Crystal, Space group, Method, Result
orthorhombic ordered Mg₀.₈Hg₀.₂S, "Cmc2₁, No. 36", "a calculation of effective masses (r2SCAN on HSE06's structure, without spin-orbit coupling)", energy separation between the highest and second-highest valence bands at the VBM k-point 0.03 eV
orthorhombic Ti₄ZnGa₃, "Fmmm, No. 69", DFT-r2SCAN, theoretical bandgap 0.0 eV